Q: What does DFT-LDA give for BaHfTi₂O₇ (Imma) (P = 8 GPa)?
A: The theoretical energy gap is 2.54 eV.

Q: What does HSE06 hybrid DFT give for zinc-blende CdTe (F-43m)?
A: The theoretical energy gap is 1.37 eV.
In the lab, it shows a band gap of 1.5 eV (zinc blende).

Q: What does DFT-LDA give for ordered RuCoZnSi₀.₅Ge₀.₅ (P4̄m2)?
A: The theoretical energy gap is 0.00 eV.

Task: estimate the GW (G₀W₀@PBE) result for ordered Ge₀.₇₅Sn₀.₂₅O₂ (P2/m).
Answer: theoretical energy gap 3.13 eV

Task: estimate the HSE06@PBE result for a 2D sheet of germanium monoselenide (GeSe).
Answer: theoretical energy gap 1.52 eV

Q: What does r2SCAN+rVV10 give for ordered TiSnS₃.₅Se₀.₅ (P3m1) (+1.6% [11̄00] uniaxial strain) (remark: doubtful: so small a gap may close between the k-points)?
A: The theoretical energy gap is 0.02 eV.

Q: What does PBE0 give for Ge₃Si₁₁ (R3m) (+0.5% [0001] uniaxial strain)?
A: The theoretical energy gap is 1.57 eV.

Task: estimate the vdW-DF-C09 result for LiSbOS (R3m).
Answer: theoretical energy gap 1.47 eV

Task: estimate the HSE06@PBE result for ordered Cs₁.₅K₀.₅AgAs (Pm).
Answer: theoretical energy gap 1.51 eV

Q: What does vdW-DF-cx give for LuIn₃ (Pm3̄m) (fixed LaIn₃ cell)?
A: The theoretical energy gap is 0.00 eV.
Experimentally, unstrained LuIn3 (AuCu3 type, Pm-3m) has a band gap of 0 eV (a metal, no gap).

Task: estimate the HSE03 result for Mg₃SSeTe (P3m1) (P = 1 GPa).
Answer: theoretical energy gap 2.10 eV

Q: What does DFT-LDA give for WTi₃O₈ (C2/m) (+2% equibiaxial strain in (001), other strain components zero)?
A: The theoretical energy gap is 0.00 eV.

Q: What does PBE+D3(BJ) give for WS2 (P63/mmc) (+1.2% biaxial strain in the (0001) plane)?
A: The theoretical energy gap is 0.88 eV.
Measurements on unstrained WS2 (2H, P63/mmc) find a band gap of 1.4 eV (bulk, indirect).

Q: What does HSE06@PBE give for strontium magnesium niobate (Sr₃MgNb₂O₉) (P3̄m1) (fixed Ba₃MgNb₂O₉ cell)?
A: The theoretical energy gap is 4.61 eV.

Q: What does DFT (PBE) give for Al₂Co (P3̄m1)?
A: The theoretical energy gap is 0.00 eV.

Q: What does r2SCAN meta-GGA give for MnFe4Ni11 (Cm) (+2.4% biaxial strain in the (010) plane)?
A: The theoretical energy gap is 0.00 eV.